Computed values

CrPtPdNi intermetallic (P2/m); DFT-PBEsol; d_min(Pt–first shell): 2.630 Å; d_max from Pt to its first coordination shell: 2.690 Å
tin platinum selenide SnPt2Se6 (C2/m); r2SCAN+D3(BJ); d_min(Pt–first shell): 2.501 Å; d_max from Pt to its first coordination shell: 2.519 Å
PtLi8 intermetallic (I4/mmm), -3.6% biaxial strain in the (001) plane, other dimensions held; DFT (r2SCAN) (remark: doubtful); d_min(Pt–first shell): 2.623 Å
zirconium platinum silicide Zr3Pt2Si4 (C2/m); DFT (r2SCAN); d_min(Pt–first shell): 2.336 Å; d_max from Pt to its first coordination shell: 2.604 Å
WNi5PtCu5 intermetallic (Cm); DFT (r2SCAN); d_min(Pt–first shell): 2.557 Å; d_max from Pt to its first coordination shell: 2.635 Å
Ca4PtAg intermetallic (C2/c); DFT (r2SCAN); d_min(Pt–first shell): 2.947 Å; d_max from Pt to its first coordination shell: 3.352 Å
NbPt3 intermetallic (P2_1/m); DFT (r2SCAN); d_min(Pt–first shell): 2.732 Å; d_max from Pt to its first coordination shell: 2.869 Å
ordered Sc4Pt2CuZn0.5Cd0.5 (P2/m); DFT (r2SCAN); d_min(Pt–first shell): 2.781 Å; d_max from Pt to its first coordination shell: 3.329 Å
PtSnS2Te2 (P2/m); rev-vdW-DF2; d_min(Pt–first shell): 2.414 Å; d_max from Pt to its first coordination shell: 2.713 Å
Ti3Co3NiPtAl2 (Cm); DFT (r2SCAN); d_min(Pt–first shell): 2.596 Å; d_max from Pt to its first coordination shell: 3.019 Å